Computed values

reaction MoH2Cp2(g) + 20/3 O3(g) → Mo(s) + 10 CO2(g) + 6 H2(g) by ωB97M-V with measured sublimation enthalpies (remark: this method missed its lab check) -> ΔH_rxn(298 K) -55.42 eV
a-SiO₂ with OH coverage of 4.1 nm⁻², adsorbed product of the step O-SiH2I* + H2O → O-SiH2(OH)* + HI (earlier: SiH2I2 binds at O-H and loses I as HI), coverage 0.69 × 10¹⁴ cm⁻² by r²SCAN on r²SCAN+rVV10 geometries (remark: one small patch, and a learned potential made the glass; the surface is metastable, as it has a lower form; the product may have lower forms) -> ΔVL on adsorption with respect to the adsorbate-free substrate -0.10 eV
non-polar Pbcn phase of HfO₂ with 6.25% of the cations replaced by Bi and 1.56% of the O sites vacant for charge compensation, relaxed lattice parameters and positions (zero stress), one Hf₃₀Bi₂O₆₃ SQS, no configurational averaging by r²SCAN+rVV10 (remark: not checked against measurements) -> shortest axis of the pseudocubic unit cell 4.966 Å, intermediate pseudocubic lattice parameter 5.192 Å, longest edge of the pseudocubic cell 5.635 Å
amorphous HfO₂ with 6.7×10¹⁴ OH/cm², reaction O-H* + Hf(NMe2)4 → O-Hf(NMe2)3* + HNMe2 (Hf(NMe2)4 = tetrakis(dimethylamido)hafnium) at a full inhibitor layer of butylphosphonic acid (bound by BuPO3H2 + OH* → PC4H10O3* + H2O; 3.3 per nm²), less one molecule per cell,, at a gas pressure of 10 Pa, in a 1.19 nm² simulation cell by transition-state theory on r²SCAN+rVV10 (remark: not checked against measurements; one patch of a glass that a learned potential made; with estimated vibrations) -> Arrhenius Ea of the reaction from the adsorbed state at 250 °C 0.02 eV, log10 A (s⁻¹), reaction from the adsorbed state, 250 °C 8.6, log10 of the first-order rate constant for reaction of the adsorbed species, in s⁻¹, at 250 °C 8.4, log10 γ (γ = reaction probability per collision) at 250 °C -0.9